Calculated properties

## corundum (aluminium oxide), silicon-on-aluminum substitution paired with a vacant aluminum site, charge 0, spin 1, about C1 symmetry, nucleus: Al with 6 O at 1.82 to 1.99 Å, 1.94 Å from the atom with the most spin
r2SCAN on HSE06 geometries results
e²qQ/h of ²⁷Al: 3.42 MHz
net spin within the atom's Voronoi cell: -0.006 electrons

## •Si≡N3 defect near the interface of Si3N4 on polar-face GaN, 1.0 Å into the amorphous Si3N4 from interface 2, the N face, (000-1), of GaN against Si3N4, total charge +1, reaction: Si-H + H on an anion → bare Si + H2
HISS results
remark: one path at one site in one model; the bonds that change differ from those named; not checked against measurements
reactant-state energy relative to the separated neutral dangling bond, H2 gas molecule and hole at the top of the GaN valence band: -4.92 eV
energy of the transition state measured from the separated neutral dangling bond, H2 gas molecule and hole at the top of the GaN valence band: -2.89 eV
FS energy vs. bare neutral DB, H2(g) and a hole at the GaN VB edge: -3.21 eV

## AlN(0001), with NH2 on three in four of the top Al atoms and NH3 on the rest, carrying the product of N-H* + Mo(NtBu)2(NMe2)2 → N-Mo(NtBu)2(NMe2)* + HNMe2, reaction Mo(NtBu)2(NMe2)* + H2 → MoH(NtBu)(NHtBu)(NMe2)*, 1.00 nm² surface unit cell, gas-phase pressure of 10 Pa
transition-state theory on HSE06-D3(BJ)//r2SCAN+rVV10 results
remark: not checked against measurements; the polar slab has an unscreened field; the precursor's own reaction is doubtful; with estimated vibrations
log10 of the forward rate constant from the adsorbed state (s⁻¹) at 250 °C: -8.7

## N2H4 on Si(111) whose top Si atoms each carry one CH3, adsorbed as the whole molecule, 0.87 per square nanometre
RPBE-D3//r2SCAN+rVV10 results
remark: not checked against measurements
adsorption energy (negative if bound): -0.20 eV

## isolated Co⁰–Tl⁰ atom pair, lowest-energy state found, zero impact parameter, as a function of c.m. collision energy
scalar-relativistic r2SCAN results
remark: not checked against measurements; r2SCAN's free Co atom has a configuration that isn't the lowest in CCSD(T); lacks spin-orbit coupling, which matters here
minimum internuclear distance at a collision energy of 1 eV: 1.952 angstrom
minimum internuclear distance at a collision energy of 3 eV: 1.843 angstrom
minimum internuclear distance at a collision energy of 10 eV: 1.644 angstrom
minimum internuclear distance at a collision energy of 30 eV: 1.413 angstrom
minimum internuclear distance at a collision energy of 100 eV: 1.139 angstrom

## TaSi2 (tantalum disilicide) (P6_222, hexagonal), substitutional Ga on the Ta site at a stacking fault on the (0001) plane, fault vector 1/6[2-1-10]
r2SCAN meta-GGA results
remark: not checked against measurements; a lower structure may be missing
segregation energy at the site closest to the fault plane (negative = bound): -0.019 eV
minimum segregation energy among sites near the fault, negative if attractive: -0.172 eV
change in fault energy per 1% of sites, estimated for a dilute random solid solution: 0.1 mJ/m²

## SiH2N(C(CH3)(NCH3))(CH3) adsorbed on Si-terminated CoSi2(111)
optB88-vdW//rev-vdW-DF2 results
remark: the same calculation in rev-vdW-DF2 missed its lab check
formation energy relative to CH4(g), NH3(g), SiH4(g) and H2(g): 1.90 eV

## gaseous MoSF3⁻, triplet, anion of: trifluorosulfidomolybdenum
ωB97X-D3(BJ) results
distance between Mo and S: 2.150 angstrom
shortest distance from the central molybdenum atom to a ligand fluorine atom: 1.916 angstrom
longest center-to-ligand Mo–F distance: 1.932 angstrom
smallest fluorine–molybdenum–fluorine angle: 95 deg
maximum F–Mo–F valence angle: 117 deg
F-Mo-S bond angle (min.): 114 deg

## gas-phase dissociative ionization e⁻ + BiMe → Bi + CH3⁺ + 2 e⁻
r2SCAN-D4//ωB97X-D3(BJ) results
remark: not checked against measurements
thermodynamic threshold (T = 0 K): 11.81 eV

## gas-phase dissociative ionization e⁻ + GaCl(NMe3) → GaCl + NMe3⁺ + 2 e⁻
r2SCAN-D4//ωB97X-D3(BJ) results
remark: not checked against measurements
thermodynamic threshold (T = 0 K): 8.07 eV

## layered hexagonal GaN (layers constrained to be planar) co-doped with 8.33% Zn on the cation sublattice and 8.33% O on the anion sublattice, zero external stress, random alloy modelled by one Ga44Zn4N44O4 SQS
r2SCAN+rVV10 results
effective CN of Ga: 3.6
average first-shell bond length of Ga: 1.937 angstrom
effective CN of Zn: 3.5
average first-shell bond length of Zn: 1.996 angstrom
effective CN of N: 3.6
average first-shell bond length of N: 1.940 angstrom

## H-substituted O site in an a-SiO2 stack with Ru(0001) electrodes on both sides and 1.1 more O per square nanometre, 1.3 Å from the outermost atomic plane of the electrode at interface 1, coordinated by 1 Ru and 1 Si, 10.5×10¹³ cm⁻²
r2SCAN meta-GGA results
remark: one site in one model; the defect moves or rebonds away from this site
defect-induced gain in Bader electrons of the electrode: 0.31
nearest-neighbour distance of the H atom (H–Ru): 1.8 angstrom
QTAIM atomic charge of H: -0.27 e

## InGaZnO4 quenched into the amorphous state at 270 K ps⁻¹, O atom (bonded to 1 In, 2 Ga and 1 Zn; 2.65 Å from the defect) at interstitial H (charge -1; as H on metal; nearest metals Zn at 1.7 Å, Zn at 1.7 Å, Zn at 2.4 Å, Zn at 2.5 Å and Zn at 3.0 Å)
r2SCAN meta-GGA results
remark: not checked against measurements; a learned potential made the glass; usually not the lowest form at this charge; without the cell's charged background, about 0.2 eV higher per unit of positive charge; with the core hole its sign may differ
initial-state O 1s core-level binding energy shift relative to the O average in the defect-free film: 0.08 eV
initial-state O 1s core-level binding energy shift relative to the same atom in the defect-free structure: -0.25 eV

## bare Ru(0001), (diisopropylamino)silane adsorbed on a full inhibitor layer of aniline (bound by aniline → C6H6N* + ½ H2; 1.9 per nm²), less one molecule per cell,, 1.57 nm² cell, gas at 10 Pa
transition-state theory on r2SCAN+rVV10 results
remark: not checked against measurements; with estimated vibrations
log₁₀ of the equilibrium fractional surface coverage of the undissociated molecule at 250 °C, reactions excluded: 0.0

## aqueous-phase scission of the zirconium–oxygen bond in Zr(OH)3-OZr(OH)3 (a molecular model for ZrO2) by H2SO4, via initial addition of the incoming ligand to the metal, 1 M etchant as a preformed complex, 3 added explicit waters
ωB97M-V/C-PCM//B3LYP-D4 results
remark: this method missed its lab check; the change with temperature is unreliable; the metal has fewer neighbors than in many solids, so may react far more easily than its film; the metal may hold too few waters; ωB97M-V's barriers on metals are below measured ones; forms with a further bridge, which can be much lower, were left out
log10 of the per-bond transition state theory rate in s⁻¹ at 80 °C with 1 M preformed etchant complex: 1.3
log10 of the per-bond transition state theory rate in s⁻¹ at 160 °C with 1 M preformed etchant complex: 3.3

## SiO2(101) (α-cristobalite, single SiOH: 4.9 nm⁻²), Si atom (in C2H8NSi; bonded to 2 H and N, and to O of the surface) of the adsorbed product of the step O-SiH2(NEt2)* → O-SiH2(NHEt)* + CH2=CH2 (earlier: SiH2(NEt2)2 binds at O-H and loses NEt2 as HNEt2), at a coverage of 0.61/nm²
r2SCAN ΔSCF on r2SCAN+rVV10 geometries results
remark: its lab check passed, but had no case like this; the product may have lower forms
Si 2p3/2 core-electron binding energy (CEBE) from the adsorbate-free substrate's vacuum level on a scale anchored to one measured line: 107.49 eV
XPS chemical shift of Si 2p3/2 from the substrate component: -1.15 eV
initial-state contribution to the Si 2p3/2 core-level shift relative to the substrate peak: -1.09 eV
ΔBE_final(Si 2p3/2) vs. substrate peak: -0.06 eV

## 4H-carborundum (P6_3mc, hexagonal), ruthenium-on-silicon substitution, 4H, Si(h) site, neutral defect, directionally averaged
r2SCAN + T-matrix and Boltzmann transport results
remark: this method missed its lab check
phonon thermal conductivity at 300 K and a defect density of 1 × 10¹⁷ cm⁻³: 424 W/(m K)
κL at 300 K with 1 × 10¹⁸ defects/cm³: 396 W/(m K)
lattice thermal conductivity at 300 K for a defect concentration of 1 × 10¹⁹ cm⁻³: 315 W/(m K)
phonon thermal conductivity at 300 K and a defect density of 1 × 10²⁰ cm⁻³: 175 W/(m K)

## amorphous In-Ga-Zn-O (In:Ga:Zn = 1:4:1), 14 O atoms (those within 4 Å of the defect) at an O vacancy holding one H (charge +1; as H on metal; the missing O was bonded to 1 In and 2 Ga; nearest metals Ga at 1.9 Å, In at 2.5 Å, Ga at 2.9 Å, Ga at 2.9 Å and Ga at 3.3 Å)
r2SCAN meta-GGA results
remark: not checked against measurements; a learned potential made the glass; without the cell's charged background, about 0.2 eV higher per unit of positive charge
mean O 1s binding energy shift in the initial-state approximation, relative to the same atoms without the defect: 0.13 eV

## bare Mo(110), surface Mo atom (bonded to 10 Mo, and to Ru of the adsorbate; level with the adsorbate-free surface's top heavy atom; one of 2 alike) beside intact adsorbed RuCp2, coverage 0.89 per nm²
r2SCAN ΔSCF on r2SCAN+rVV10 geometries results
remark: its lab check passed, but had no case like this; partly dissociated, with a bond stretched by over 18%
Mo 3d5/2 binding energy (referenced to the Fermi level, calibrated to one measured line): 227.86 eV
XPS chemical shift of Mo 3d5/2 from the substrate component: -0.04 eV
initial-state contribution to the Mo 3d5/2 core-level shift relative to the substrate peak: -0.02 eV
ΔBE_final(Mo 3d5/2) vs. substrate peak: -0.02 eV

## aqueous conversion of C10H14N2O8²⁻ (singlet, protonated at amine N ×2) to C10H14N2O8²⁻ (singlet, closed by a hydrogen bond from an acidic OH to another of its oxygens, protonated at amine N and carboxyl O), ligand, in any protonation state: ethylenediaminetetraacetate
ωB97M-V/SMD//B3LYP-D4 with no outer waters results
remark: not checked against measurements
standard Gibbs free energy change at 25 °C: 8.8 kJ mol⁻¹

## amorphous SiC:H with a hydrogen content of 42 at.% (simulation cell Si40C44H60), reaction Si-C + H2 → Si-H + H-C of one molecule with one Si-C bond, at one typical 1.89 Å bond of the attacked SiC4 unit, leaving-group C attached to 2 H and 2 Si, its other bonds at 105°, 107° and 115° to this one
r2SCAN+rVV10 results
remark: the glass is a bond-switching model; the highest of 2 saddles
zero-point energy correction to the transition-state energy relative to the free gas and the empty glass: 0.06 eV

## gas-phase EI fragmentation pathway MoCl3Br2 + e⁻ → MoCl3Br + Br⁺ + 2e⁻
r2SCAN-D4//ωB97X-D3(BJ) results
remark: not checked against measurements
thermodynamic threshold (T = 0 K): 13.29 eV

## isolated Sc⁰–Xe⁰ atom pair, most stable electronic state found within the spin-unrestricted approach
scalar-relativistic MP2 results
remark: unlike r2SCAN's
twice the total spin projection (2S_z) at 1 Å: 1
twice the total spin projection (2S_z) at 1.2 Å: 3

## an adlayer of CH3C on Al/Sc-terminated Al3Sc(111), 1.16 nm² cell
optB88-vdW//rev-vdW-DF2 results
remark: not checked against measurements
average formation energy per adsorbate at a coverage of 0.9 nm⁻², relative to gas-phase CH4 and H2: 1.93 eV
average formation energy per adsorbate at a coverage of 2.6 nm⁻², relative to gas-phase CH4 and H2: 1.86 eV
average formation energy per adsorbate at a coverage of 3.4 nm⁻², relative to gas-phase CH4 and H2: 1.82 eV
average formation energy per adsorbate at a coverage of 6.9 nm⁻², relative to gas-phase CH4 and H2: 1.82 eV

## gas-phase dissociative electron attachment e⁻ + IrMeF2 → IrMeF + F⁻
PBE0-D3(BJ)//ωB97X-D3(BJ) results
remark: not checked against measurements; a ground state's spin is unsure
thermodynamic threshold (T = 0 K): 1.30 eV

## NO on the Ru/Si-terminated CsCl-type RuSi(110) surface
RPBE//rev-vdW-DF2 results
remark: the same calculation in rev-vdW-DF2 missed its lab check
adsorption energy E_ads (negative = bound): -1.58 eV
formation energy relative to NH3(g), H2O(g) and H2(g): 2.51 eV

## H_ads on free-standing monolayer penta-PdS2
rev-vdW-DF2 results
remark: not checked against measurements
binding energy of the free neutral atom to the sheet (positive if bound): 1.48 eV

## gas-phase dissociation MoCl2(NCMe)⁻ → MoCl(NCMe) + Cl⁻, NCMe: acetonitrile
ωB97M-V//ωB97X-D3(BJ) results
remark: not checked against measurements; a ground state's spin is unsure
fragmentation energy at 0 K: 2.41 eV

## amorphous In-Ga-Zn-O (In:Ga:Zn = 4:1:1), O atom (bonded to 3 In and 1 Zn at 2.05 to 2.19 Å), quenched sample no. 3, free of defects
LAK on r2SCAN geometries results
remark: such values missed their lab check; a learned potential made the glass
electric quadrupole coupling constant C_Q of the O-17 nucleus: -2.52 MHz

## dissociation step *CCN → *CN + *C on the (110) facet of RhAl terminated by both Al and Rh
harmonic transition-state theory on RPBE//rev-vdW-DF2 results
remark: the surface itself rearranges; a lower path, on which other bonds change too, may exist
log10 kf(200 °C) in s⁻¹: -6.6
log10 kf(300 °C) in s⁻¹: -3.2
log10 kf(400 °C) in s⁻¹: -0.8
300 °C reverse rate constant per site at unit coverages, log10(k/s⁻¹): 3.2

## tetragonal strontium titanium oxide, yttrium-on-titanium substitution, charge -1, atom: Ti with 6 O at 1.85 to 2.01 Å, 3.9 Å from the defect
r2SCAN meta-GGA results
ground-state partial charge on titanium from Bader analysis: 2.29 e
change in Ti Bader charge relative to the perfect crystal: 0.00 e

## rutile TiO2 supercell (8 formula units) with 4 In and 4 Sb substituting for Ti atoms, most stable ordering identified (P-421m), optimized at zero stress
DFT (PBEsol) results
remark: not checked against measurements
frequency of the lowest optical mode at Γ in the 24-atom cell without LO-TO splitting: 72 cm^-1
Gamma-point frequency of the top optical branch (24-atom cell, nonanalytic term omitted): 735 cm^-1